We ran HISS on substitutional S on the O site near the interface of amorphous HfO₂ on monolayer MoS₂ (d = 0.9 Å from interface 2 into a-HfO₂, local coordination 3 × Hf) (remark: one site in one model; a nearby site is lower; a lower state of another sort isn't counted; includes a wider rearrangement of the stack; not converged with the cell's size; the same calculation in HSE06 missed its lab check) and found that its effective correlation energy U (charge +3) is -1.37 eV and its effective correlation energy U (charge +2) is 2.10 eV. When an ordered monolayer of the carboxylic acid C5H10O2 (R-COOH → RCOO* + H*, R = butyl, H* on a surface anion) on adsorbate-free β-phase Ga₂O₃(010) is calculated with optB88-vdW on rev-vdW-DF2 geometries (remark: this kind of calculation missed its lab check), the packing density with the lowest energy per molecule (out of 1.46, 2.91 and 4.37) is 1.46 molecules/nm². When substitutional N on the O site in amorphous In-Zn-O (In:Zn = 5:1) (O site originally coordinated by three In atoms at 2.05, 2.09 and 2.09 Å) is calculated with HISS (remark: a learned potential made the glass; not checked against measurements, and a related check on crystals missed; a single hole may be bound too weakly; one site in one model; may include the glass's own relaxation; includes a lasting rearrangement of the glass), the effective correlation energy U is -0.24 eV. We ran r2SCAN with HSE06 band edges on an arsenic dopant on an oxygen site in rhombohedral barium metatitanate (remark: a further charge may be stable; this method missed its lab check) and found that its highest stable charge is 7 e. When an O atom (in Cl3OW; bonded to W) of reacted WOCl4 (split into Cl3OW (on Ir and O) and Cl (on Ir)) on Ir(111)-(2×2)-O (θ = 1/4, fcc sites) (θ = 0.98 nm⁻²) is calculated with PBEsol ΔSCF on r2SCAN+rVV10 geometries (remark: not checked against measurements; other products may be lower), the core-level O 1s binding-energy shift (relative to O bonded to W in gaseous WOCl4, after adding the adsorbate-free surface's work function) is -2.68 eV. We ran HISS on the vacancy–carbon complex (V_{Si}–C_{Si}) in 4H-carborundum (hk configuration on the Si sublattice, M = 2 μB (q = 0) and 3 μB (q = -1), metastable geometry in the 0 charge state) (remark: may be a broken-symmetry spin state; the spin is unsure; such values missed their lab check) and found that its vertical emission energy if radiative (electron capture at charge 0) is 1.63 eV, its vertical photoionization energy (electron release from charge -1) is 2.16 eV, its vertical emission energy if radiative (hole capture at charge -1) is 1.52 eV and its vertical photoionization energy (hole release from charge 0) is 2.05 eV. When the etch step (*Ge)Ge(OH)3 + H2O(g) + NH3(g) → *GeH + Ge(OH)4(g) + NH3(g) (H2O breaking the last Ge-Ge back bond, with NH3 as the proton's relay; once the site has reacted with 2 H2O) on H-terminated Ge(111) (one H per surface Ge atom) (in-plane cell area of 1.25 nm²) is calculated with HSE06-D3(BJ)//r2SCAN+rVV10 with a ωB97M-V cluster correction (remark: not checked against measurements), the co-adsorption energy of both molecules before reaction (negative if bound) is -0.89 eV. When the vacancy–hafnium complex (V_{O}–Hf_{Si}) in low quartz (silicon(IV) oxide) (charge +2, atom: Hf with 6 O at 1.88 to 2.59 Å, part of the defect) is calculated with HSE06 ΔSCF on r2SCAN geometries (remark: such values missed their lab check, which had only other elements; an unsure alignment; the frozen core may make Hf's shifts 10 to 20% too large), the core-level Hf 4f binding-energy shift (relative to Hf on Si's site at charge 0) is 2.08 eV. When the aqueous equilibrium [TiO(H2O)5]²⁺ + C4H6O5 ⇌ [TiO(C4H6O5)(H2O)4]²⁺ + H2O (ligand, in any protonation state: L-malate) is calculated with ωB97M-V/SMD//B3LYP-D4 with no outer waters (remark: not checked against measurements, and ωB97M-V/SMD's mean absolute error on binding constants is 9.3 log units), the log10 of the equilibrium constant at 25 °C is -2.3 and the standard Gibbs energy of reaction at 25 °C is 13.2 kJ/mol. When the metathesis reaction WHF₅ + AlH₃ → WH₂F₄ + AlH₂F in the gas phase is calculated with r2SCAN-D4//ωB97X-D3(BJ) (remark: not checked against measurements), the reaction enthalpy at 298 K is -85.1 kJ/mol. When the hydrogen–yttrium complex (Hᵢ–Y_{Hf}) in hafnon (hafnium(IV) silicate) (lowest-energy configuration for each charge state) is calculated with DD-r2SCAN (remark: not checked against measurements), the transition level above valence band (+1/0) is 0.70 eV, the pressure coefficient of the transition level's height above the valence band (+1/0) is -9 meV/GPa and the pressure coefficient of the transition level's depth below the conduction band (+1/0) is 33 meV/GPa. When F (interstitial) at the commensurate heterointerface of B20-type CoSi(001) and Ru(0001) (0.96 nm² of interface per solute atom, supercell with 5:15 surface cells, rotation angle 11.6°, in-plane strains in Ru of 2.5% and -1.4%) is calculated with r²SCAN (remark: not checked against measurements; an idealized interface, with no sites tried inside the Ru; r2SCAN probably overstates its magnetism; may not be fully relaxed; the host has moments that may be an artifact; the interface was relaxed in a higher electronic state), the segregation energy from an interstitial site in bulk CoSi (negative if bound) (most stable site) is -2.83 eV.